Simulation summary

According to HSE06+D3, CNH6F (#160) (+1.5% biaxial strain in the (0001) plane) has a theoretical energy gap of 8.0 eV.